Computed values

When CoCu [P-6m2, No. 187] (on the lattice of CoPd) is calculated with DFT-PBEsol, the net moment is 0.85 μB/atom. When Fe<sub>7</sub>Co<sub>6</sub>Ni [P2/m, No. 10] (+1% biaxial strain in the (001) plane, other dimensions held) is calculated with DFT-r2SCAN, the net moment is 2.36 μB/atom.